We ran HSE06 + SOC on IrAl3 (P63/mmc) and found that its intrinsic carrier concentration at room temperature is 2.1e+21 per cm³, its intrinsic carrier concentration at 600 K is 2.1e+21 per cm³ and its intrinsic carrier concentration at 900 K is 2.1e+21 per cm³. When SnIn2MnO6 (R3) (at 600 K) is calculated with r2SCAN+U, the cubic force at classical thermal amplitudes (% of harmonic) is 22, the percent of heat-carrying phonon scattering due to four-phonon processes is 9 and the coherence contribution to lattice thermal conductivity in percent is 10. We ran r2SCAN+U on Ti3NiZnMgO9 (P3) and found that its mean force-constant self-term for Mg is 157 N/m, its mean force-constant self-term for Zn is 134 N/m, its mean force-constant self-term for Ni is 179 N/m, its mean force-constant self-term for Ti is 386 N/m and its mean force-constant self-term for O is 215 N/m. We ran DFT (r2SCAN) on Sr2SnO9P2 (C2/c) (at 600 K) and found that its ω at 50% κ_ph accumulation is 79 cm⁻¹ and its ω at 90% κ_ph accumulation is 575 cm⁻¹. When BaFeSe2O8 (P-1) (at 600 K) is calculated with r2SCAN+U, the cubic force at classical thermal amplitudes (% of harmonic) is 23, the percent of heat-carrying phonon scattering due to four-phonon processes is 17 and the coherence contribution to lattice thermal conductivity in percent is 36. When Ca5Sb3F (I4/mcm) is calculated with r2SCAN+rVV10, the frequency of the highest phonon mode is 333 cm⁻¹, the highest zone-centre LO frequency is 330 cm⁻¹, the DOS-weighted average phonon frequency ω_av is 152 cm⁻¹, the first-moment Debye temperature is 291 K, the largest phonon DOS gap is 40 cm⁻¹ and the zero-point vibrational energy is 28.2 meV/atom. When mobile holes (h⁺) in KSbO2 (C2/c) is calculated with HSE06 + SOC, the peak relaxation-time-normalized power factor at room temperature is 15 ×10¹⁰ W/(m K² s), the peak relaxation-time-normalized power factor at 600 K is 30 ×10¹⁰ W/(m K² s) and the peak relaxation-time-normalized power factor at 900 K is 40 ×10¹⁰ W/(m K² s). When manganic phosphate (C2/c) is calculated with r2SCAN+U, the Mn-projected ⟨ω_ph⟩ is 270 cm⁻¹, the P-projected ⟨ω_ph⟩ is 635 cm⁻¹ and the O-projected ⟨ω_ph⟩ is 522 cm⁻¹.